{"formula": "Cs2SnBr2F4", "sg": "I4/mmm", "xc": "r²SCAN+rVV10", "m_n* parallel to the (001) plane [m_0]": 0.97, "c-axis electron effective mass [m_0]": 0.29}